Computed values

crystal; space group; system; lab value; theory; calculated smallest direct gap [eV]
ZnHgSSe; P3m1; at 0.5 GPa; -; HSE06@PBE; 1.208
C; Fd-3m; +1% biaxial strain in the (111) plane; unstrained C (diamond, Fd-3m): smallest direct gap 7.2 eV (298 K); HSE06@PBE; 6.766
rhombohedral Zn2SSe; R3m, no. 160; -; -; DFT (PBE); 1.345
monoclinic Mg4Te3S; Cm, no. 8; -; -; DFT (r2SCAN); 2.454
tetragonal Pb2HfSnO6; I4mm, no. 107; -; -; DFT (PBEsol); 2.623
tetragonal Hf3ZrO8; I-42m, no. 121; +2% [001] uniaxial strain; -; DFT (PBEsol); 4.445
trigonal Cd2STe; P3m1, no. 156; biaxially strained by +3% in the (0001) plane; -; B3LYP; 1.185
orthorhombic CsSnClI2; Pmmm, no. 47; -1% [010] uniaxial strain; -; hybrid DFT (HSE06); 2.427
monoclinic TiSiO4; P2, no. 3; -3.6% [010] uniaxial strain; -; DFT (r2SCAN); 4.181
orthorhombic CsRbSnClI5; Imm2, no. 44; -; -; HSE06@PBE; 1.087
WMoSe4; -; two-dimensional crystal, with the lattice vectors of WMoS4; -; HSE06@PBE; 1.904
orthorhombic HfSn3O8; Cmmm, no. 65; with the lattice vectors of HfTi3O8; -; GLLB-SC; 5.865
trigonal Ga2CS; P3m1, no. 156; biaxially strained by +3.6% in the (10-10) plane; -; rSCAN; 1.355
cubic SnSiO4; F-43m, no. 216; with the lattice vectors of TiSiO4; -; hybrid DFT (HSE06); 5.639
tetragonal perovskite PbTiO3; -; +3% [110] uniaxial strain; -; GW (G0W0 from LDA); 3.322
tetragonal Ta3VS10; P-4, no. 81; -; -; mBJ; 0.774